Computed values

- CdIn2TeSSe2 in P1: r2SCANh (remark: doubtful: it includes the strain energy of another functional's geometry) energy of mixing from CdIn2S2Se2 and CdIn2Te2Se2 in the C2 structure 3.942 meV/atom